Calculated properties

We ran r2SCAN+rVV10 on Pna21 MgSiN2(010) on Fm-3m PbTe(100) and found that its work of separation is 0.542 J/m², its shortest distance across is 2.45 Å and its interface dipole is -0.610 eV.